[PBEsol] HfTiCu₂Ge₄ (space group P4mm), neutral Cu_Ti defect, 32-atom cell, μi = μi(pure element): energy of formation = 3.03 eV
[r2SCAN+rVV10] MgRhGa (space group P31m), neutral V_Ga defect, 27-atom cell, μi = μi(pure element) (remark: doubtful: it includes the strain energy of another functional's geometry): energy of formation = 1.98 eV
[PBEsol] Ba₄Bi₂O (space group P2₁/m), neutral Liᵢ defect, 28-atom cell, μi = μi(pure element) (remark: doubtful): energy of formation = 0.40 eV
[PBEsol] In3AlP3As (space group Cm), neutral In-on-P antisite (site 1 of 2), 32-atom cell, from the pure elements (remark: doubtful): energy of formation = 2.73 eV
[PBEsol] Hf₂Pd₃Ag (space group P4mm), neutral Hf_Pd defect (next to 1 Ag, 5 Hf and 4 Pd), 24-atom cell, μi = μi(pure element): energy of formation = 2.52 eV
[PBEsol] Ba₂CuO₂F₂ (space group I4/mmm), neutral Oᵢ defect, 35-atom cell, μi = μi(pure element): energy of formation = 0.30 eV
[r2SCAN+D4] Cd5Zn2S4Se3 (space group R3m), neutral Cd vacancy (site 5 of 5), 42-atom cell, from the pure elements: energy of formation = 3.30 eV
[r²SCAN] Ca₂Ni₃P₄ (space group P4̄m2), neutral V_P defect (3-fold site), 36-atom cell, μi = μi(pure element): energy of formation = 1.97 eV
[PBEsol] Y₃Ru₃Ga₈ (space group C2/m), neutral Ga_Ru defect (6-fold site), 28-atom cell, μi = μi(pure element): energy of formation = 0.14 eV
[r²SCAN] In₂Al₅P₃Sb₄ (space group Cm), neutral V_Al defect (site 5 of 5), 42-atom cell, μi = μi(pure element): energy of formation = 2.56 eV
[SevenNet-0 (machine-learned potential)] HfSSe, neutral V_Hf defect (next to 2 S and 4 Se) in a sheet, 36-atom cell, μi = μi(pure element): energy of formation = 6.14 eV
[r2SCAN+SOC] Ba₂In₅Al₃ (space group P4̄m2), neutral V_In defect (site 3 of 4), 30-atom cell, μi = μi(pure element) (remark: doubtful: it includes the strain energy of another functional's geometry): energy of formation = 1.33 eV
[HSE06] HgZnSe₂ (space group Pmn2₁), neutral Seᵢ defect, 32-atom cell, μi = μi(pure element): energy of formation = 1.70 eV
[PET-MAD-S 1.6 (machine-learned potential)] Pb₇S₆Se (space group R3̄), neutral V_Pb defect (next to 6 S), 28-atom cell, μi = μi(pure element): energy of formation = 1.88 eV
[r2SCAN+SOC] In₃AlN₂As₂ (space group Pm), neutral As_In defect (site 2 of 6), 32-atom cell, μi = μi(pure element) (remark: doubtful: it includes the strain energy of another functional's geometry): energy of formation = 1.02 eV
[PBEsol] KAgC₂ (space group P4/mmm), neutral Ag_K defect, 32-atom cell, μi = μi(pure element): energy of formation = 2.94 eV
[PBEsol] Cs4KCuO2Se (space group P4/mmm), neutral Cu-on-Se antisite, 36-atom cell, from the pure elements: energy of formation = 4.71 eV
[r2SCAN+D3(BJ)-ATM] In₃Al₃P₂Sb₄ (space group P1), neutral V_P defect (next to 3 Al and 1 In), 24-atom cell, μi = μi(pure element): energy of formation = 3.22 eV
[LDA] A15 Mo₃Ge (space group Pm3̄n), neutral Cᵢ defect, 32-atom supercell, Ge-rich conditions (remark: doubtful: it includes the strain energy of another functional's geometry): energy of formation = 3.87 eV
[r²SCAN] Rh₄Ni (space group I4/mmm), neutral V_Ni defect, 25-atom supercell, Rh-rich conditions: energy of formation = 1.61 eV
[PET-OMat-S (machine-learned potential)] Ga₂Al₃ (space group R3̄m), neutral Alᵢ defect, 65-atom supercell, Al-rich conditions (remark: doubtful: a label or description may not fit the structure that was computed): energy of formation = 1.24 eV
[r2SCAN+D3(BJ)] MoReS₃Se (space group Cm), neutral Mo_Re defect (next to 6 S), 24-atom cell, μi = μi(pure element): energy of formation = -1.81 eV
[LDA] Sn₃Si₄Ge₇ (space group Imm2), neutral V_Sn defect (site 3 of 3), 28-atom cell, μi = μi(pure element) (remark: doubtful: it includes the strain energy of another functional's geometry): energy of formation = 2.67 eV
[AM05] HfZr₂TiO₈ (space group C2/m), neutral Ti_Zr defect, 36-atom cell, μi = μi(pure element) (remark: doubtful: it includes the strain energy of another functional's geometry): energy of formation = 1.01 eV